DFT results

Compound  Case  Method  Remark  Transition level above valence band (0/-1) [eV]
B-Ta2O5  vanadium atom occupying a Ta lattice site  G0W0 from r2SCAN + r2SCAN relaxation energies  less sure for a partly filled d or f shell; the host's gap is unsure; not converged with the cell's size; not checked against measurements  2.64